First-principles data

MoW₃Se₆Te₂, sheet
functional: DFT (r2SCAN)
remark: doubtful
EA: 3.42 eV

AsSbSTe₂, sheet
functional: DFT (PBEsol)
EA: 4.34 eV

Bi₂Te₂Se, sheet
functional: DFT (PBE)
remark: doubtful
EA: 4.39 eV

InS, sheet
functional: revPBE+D3(BJ)
EA: 4.41 eV

MoSe₂, sheet, +1.2% in-plane uniaxial strain perpendicular to the shortest lattice vector
functional: DFT-LDA
EA: 3.84 eV

Sc₂SeTe₂, sheet
functional: DFT (r2SCAN)
EA: 4.71 eV

BSb, sheet
functional: HSE06@PBE
EA: 4.04 eV

Sb₂Te₃, sheet, strained -2% along both in-plane axes
functional: DFT (PBE)
EA: 4.01 eV